Calculated properties

With optB88-vdW//r2SCAN+rVV10, we obtain for the reaction Mo(CO)6 → Mo(CO)5* + CO* at a full inhibitor layer of ethanethiol (bound by EtSH → C2H5S* + ½ H2; 5.0 per nm²) on clean (100)-oriented TiN surface (1.78 nm² of surface per supercell) (remark: not checked against measurements; its electronic state is in doubt) an activation barrier (from the adsorbed state) of 2.20 eV. With optB88-vdW//r2SCAN+rVV10, we obtain for the reaction O-H* + SiHCl3 → O-SiCl3* + H2 on non-crystalline Al2O3 with 7.2 surface OH groups per square nanometer (1.11 nm² of surface per supercell) (remark: r2SCAN+rVV10 missed its lab check on barriers; a higher saddle may lie on the way; includes a surface proton's move; one patch of a glass that a learned potential made; other bonds change too; the slab has a lower form) an activation barrier (from the adsorbed state) of 0.69 eV. With r2SCAN+rVV10, we obtain for the reaction C6H4N3* + H* → benzotriazole at a full inhibitor layer of benzotriazole (bound by benzotriazole + OH* → C6H4N3* + H2O; 4.2 per nm²) on non-crystalline HfO2 with 6.7 surface OH groups per square nanometer (1.19 nm² of surface per supercell) (remark: this method missed its lab check on layers' densities and losses; one patch of a glass that a learned potential made) an activation barrier of 0.40 eV, a reaction energy (to the adsorbed products) of 0.14 eV, a reaction energy (to the separated products) of 1.17 eV and a desorption energy of the gaseous product of 1.03 eV. Calculations on the reaction Ru(chd)(CO)3 → Ru(chd)(CO)2* + CO (Ru(chd)(CO)3 = tricarbonyl(1,3-cyclohexadiene)ruthenium) on a-WO3 with 4.1 OH/nm² (W native oxide model) (1.46 nm² of surface per supercell) with HSE06-D3(BJ)//r2SCAN+rVV10 (remark: r2SCAN+rVV10 missed its lab check on barriers; a lower path may exist; one patch of a glass that a learned potential made) yield an activation barrier (from the adsorbed state) of 1.87 eV and a transition-state energy (relative to the separated reactants) of 0.92 eV.